Simulation summary

When Ca2Ru2BC (P4mm) is calculated with SCAN (remark: doubtful: it includes the strain energy of another functional's geometry), the ΔH_mix relative to CaRuB (P4/nmm) and CaRuC (P4/nmm) is -0.021 meV per atom.